Calculated properties

## Na3Mn2TiS6 (space group C2/m)
HSE06 hybrid DFT results
calculated band gap: 0.1 eV

## Ba2CaZn2 (space group P4/mbm)
r2SCAN meta-GGA results
calculated band gap: 0.0 eV

## V4SiSe8 (space group F-43m)
HSE06 hybrid DFT results
calculated band gap: 0.9 eV

## V2Fe3Ge2 (space group R3m)
GW (G0W0@r2SCAN) results
calculated band gap: 0.4 eV

## Cs3Cu2I5 (space group Pnma), on the r2SCAN+rVV10 structure
G0W0@HSE06 results
calculated band gap: 5.0 eV
measured: band gap = 3.8 eV (single crystal)

## Rb5P2Br2 (space group Cmce)
HSE06 hybrid DFT results
calculated band gap: 0.7 eV

## Rb3Ce3YS8 (space group R-3m)
HSE06 hybrid DFT results
calculated band gap: 1.2 eV

## 2H-AgCoO2
GW (G0W0@r2SCAN) results
calculated band gap: 1.7 eV